| formula | symmetry | system | experiment | functional | remark | enthalpy of formation [eV atom⁻¹] |
|---|---|---|---|---|---|---|
| Sn₂SeS₃ | P3̄m1, #164 | - | - | r2SCAN+D3(BJ) | - | -0.56 |
| InGa₃Sb₄ | P4̄3m, #215 | - | - | PET-OMat-S+D3(BJ) (machine-learned potential) | - | -0.06 |
| In₃Ga₃S₂Se₄ | Cm, #8 | - | - | SevenNet-l3i5+D3(BJ) (machine-learned potential) | - | -0.54 |
| Ga3Al2As5 | Imm2 | - | - | rSCAN | doubtful: it includes the strain energy of another functional's geometry | -0.52 |
| Zn₄Te₃Se | P4̄3m, #215 | - | - | PBE | - | -0.51 |
| CdTiCl₆ | - | atomically thin sheet | - | PBEsol | - | -1.42 |
| Al₅P₄As | I4̄, #82 | - | - | revPBE | doubtful: it includes the strain energy of another functional's geometry | -0.60 |
| Zr₃NbB₈ | P6/mmm, #191 | - | - | PET-MAD-S 1.6 (machine-learned potential) | - | -1.01 |
| AuCu₄Al₅ | Cm, #8 | - | - | PET-OMat-S (machine-learned potential) | - | -0.23 |
| GeSi₂N₄ | P2₁/m, #11 | - | - | PBEsol | doubtful | -0.82 |
| In₄Se₃S | Cm, #8 | atomically thin sheet, 1L nanosheet | - | PBE+D3(BJ) | - | -0.44 |
| AlCu | R3̄m, #166 | - | AlCu (C2/m): formation enthalpy = -9.8 kcal/mol (298 K) | LDA | doubtful: it includes the strain energy of another functional's geometry | -0.10 |
| Ti₂CN | P4/mmm, #123 | - | - | PBEsol | doubtful: it includes the strain energy of another functional's geometry | -1.46 |
| Ge₃CSi₁₂ | Pm, #6 | - | - | PET-OMAD-S (machine-learned potential) | - | 0.10 |
| Si₅GeN₈ | R3̄m, #166 | - | - | WC | doubtful: it includes the strain energy of another functional's geometry | -0.96 |
| K4NiPdAs4 | C2/m | - | - | PET-OMat-S (machine-learned potential) | - | -0.44 |
| Hf₃TiO₈ | Immm, #71 | - | - | PBEsol | - | -3.47 |
| Ta₂HfNbCo₆Ga₂ | P3m1, #156 | - | - | r2SCAN | doubtful: it includes the strain energy of another functional's geometry | -0.21 |
| CdHg₃I₃Br₅ | Pmm2, #25 | - | - | revPBE+D3 | doubtful: it includes the strain energy of another functional's geometry | -0.61 |
| TaTe₄ | P4/mcc, #124 | - | - | PBEsol | - | -0.26 |
| Sn₅S₉Se | Cm, #8 | atomically thin sheet, 1L nanosheet | - | PET-OMat-S (machine-learned potential) | doubtful: it includes the strain energy of another functional's geometry | -0.38 |
| HfTi₂N₃ | P3̄m1, #164 | - | - | PET-OMat-S (machine-learned potential) | - | -1.77 |
| Cd₃HgTe₂S₂ | Cm, #8 | - | - | SevenNet-l3i5 (machine-learned potential) | - | -0.41 |
| NaAlF4 | Cmcm | - | - | PBEsol+D3 | doubtful: it includes the strain energy of another functional's geometry | -3.35 |
| GeC | P-6m2 | - | - | AM05 | doubtful: it includes the strain energy of another functional's geometry | 0.84 |
| NbSi₃C₄ | P3m1, #156 | - | - | LDA | - | -0.05 |
| Al3In5N8 | Cm | - | - | PET-OMat-S (machine-learned potential) | - | -0.48 |
| CsTlClI | P4mm | - | - | r2SCAN | - | -1.53 |
| HfSn₃S₈ | C2/m, #12 | atomically thin sheet, 1L nanosheet | - | r2SCAN+D3(BJ) | - | -0.81 |
| CsK3Ag2SbBi | Pm | - | - | LDA | doubtful: it includes the strain energy of another functional's geometry | -0.33 |
| TaNbO5 | Amm2 | - | - | PBE | - | -2.74 |
| CuGaTe₂ | R3̄m, #166 | - | CuGaTe2 (I-42d): formation enthalpy = -168.2 kJ/mol | PBEsol | - | -0.06 |